r2SCAN predicts that the (001) facet of zirconium tantalum carbide ZrTa₂C₃ (I4/mmm) (6.8 Å film) (remark: doubtful) has a density of electronic states g(E) within roughly 0.2 eV on either side of the Fermi level of 0.239 states/eV per atom.

r2SCAN predicts that a (110)-cut slab of intermetallic MgAg₂Cu (about 11 Å thick) has a density of electronic states g(E) within roughly 0.2 eV on either side of the Fermi level of 0.308 states/eV per atom.

HSE06 predicts that the (101) facet of intermetallic Mg₄GaSn (P4/mmm) (15.2 Å film) (remark: doubtful) has a density of electronic states g(E) within roughly 0.2 eV on either side of the Fermi level of 0.309 states/eV per atom.

SCAN+rVV10 predicts that the (100) facet of intermetallic Pt₃Cu₄ (C2/m) (10.4 Å film) has a density of electronic states g(E) within roughly 0.2 eV on either side of the Fermi level of 0.609 states/eV per atom.

BEEF-vdW predicts that intermetallic ScTi₂Ga₄ (I4/mmm) has a density of electronic states g(E) within roughly 0.2 eV on either side of the Fermi level of 0.808 states/eV per atom.

r2SCAN predicts that the (100) facet of strontium copper gallium nitride SrCuGaN (P4/nmm) (15.0 Å film) has a density of electronic states g(E) within roughly 0.2 eV on either side of the Fermi level of 0.322 states/eV per atom.

PBEsol gives a (100)-cut slab of intermetallic VW (about 8 Å thick, with Zr for the outermost V) a density of electronic states g(E) within roughly 0.2 eV on either side of the Fermi level of 1.178 states/eV per atom.

HSE06 predicts that a (110)-cut slab of intermetallic Sr₂PdAg (about 13 Å thick, with Li for the outermost Ag) (remark: doubtful) has a density of electronic states g(E) within roughly 0.2 eV on either side of the Fermi level of 0.464 states/eV per atom.

PBEsol gives a (0001)-cut slab of intermetallic Cu₂Sn₃ (about 13 Å thick) a density of electronic states g(E) within roughly 0.2 eV on either side of the Fermi level of 0.514 states/eV per atom.

TM predicts that the (110) facet of GaGe₂Bi (I4̄2d) (8.5 Å film) has a density of electronic states g(E) within roughly 0.2 eV on either side of the Fermi level of 0.207 states/eV per atom.

HSE06 predicts that the (100) facet of intermetallic V₇Mo₂ (C2/m) (4.5 Å film) has a density of electronic states g(E) within roughly 0.2 eV on either side of the Fermi level of 0.597 states/eV per atom.

r2SCAN+rVV10 gives the (100) facet of intermetallic RuRhNi₂ (I4̄m2) (3.6 Å film) a density of electronic states g(E) within roughly 0.2 eV on either side of the Fermi level of 1.649 states/eV per atom.

r2SCAN predicts that intermetallic PdNi₅ (P6̄2m) has a density of electronic states g(E) within roughly 0.2 eV on either side of the Fermi level of 1.523 states/eV per atom, a spin polarization near EF of -82.60 % and a max. atomic spin moment ms of 0.768 Bohr magnetons.

r2SCAN gives the (010) facet of PtSbAs (P2₁/c) (9.4 Å film) a density of electronic states g(E) within roughly 0.2 eV on either side of the Fermi level of 0.424 states/eV per atom.

rVV10 predicts that a sheet of KOsOBr4 (C2/m) (1 layer) (remark: doubtful) has a density of electronic states g(E) within roughly 0.2 eV on either side of the Fermi level of 1.070 states/eV per atom and a max. atomic spin moment ms of 0.000 Bohr magnetons.

r2SCAN+SOC predicts that BaScAu (P4/nmm) has a density of electronic states g(E) within roughly 0.2 eV on either side of the Fermi level of 1.380 states/eV per atom.

HISS gives the (010) facet of tungsten boride W₂B₃ (Imm2) (12.3 Å film) a density of electronic states g(E) within roughly 0.2 eV on either side of the Fermi level of 0.256 states/eV per atom.

HSE12s predicts that a (11-20) film of LaFe2Si (about 8 Å thick (on the ordered crystal's own axes)) has a density of electronic states g(E) within roughly 0.2 eV on either side of the Fermi level of 0.416 states/eV per atom, a spin polarization near EF of -28.90 % and a max. atomic spin moment ms of 3.006 Bohr magnetons.

PBEsol gives the (100) facet of intermetallic YAu₂Ga₂ (P4/nmm) (10.6 Å film) a density of electronic states g(E) within roughly 0.2 eV on either side of the Fermi level of 0.548 states/eV per atom.

PBEsol gives the (100) facet of strontium rhodium cobalt arsenide SrRhCoAs₂ (I4̄m2) (5.9 Å film) a density of electronic states g(E) within roughly 0.2 eV on either side of the Fermi level of 0.698 states/eV per atom.

PBEsol predicts that the (10-11) surface of PtAu8Ag6 (R-3) (11.7 Å film) has a density of electronic states g(E) within roughly 0.2 eV on either side of the Fermi level of 0.284 states/eV per atom.

MS0 gives the (100) facet of NbLaPO (P4/nmm) (10.0 Å film) a density of electronic states g(E) within roughly 0.2 eV on either side of the Fermi level of 0.451 states/eV per atom.

r2SCAN gives the (101̄0) facet of zirconium rhodium arsenide ZrRhAs (P6̄2m) (5.7 Å film) (remark: doubtful: the cells may differ in a second way, such as a distortion that only some of them made, so their differences needn't come from the stated change) a density of electronic states g(E) within roughly 0.2 eV on either side of the Fermi level of 0.806 states/eV per atom.

HISS gives the (10-10) surface of Mg3La3Au2In (P-62m) (19.6 Å film) a density of electronic states g(E) within roughly 0.2 eV on either side of the Fermi level of 0.624 states/eV per atom.